First-principles data

orthorhombic InGaN₂ [No. 26]
functional: r2SCAN
a: 3.349 Å
length of lattice vector b: 5.861 Å
unit-cell parameter c: 5.462 Å
theoretical density: 6.585 g/cm3
average nearest-neighbor distance: 2.003 Å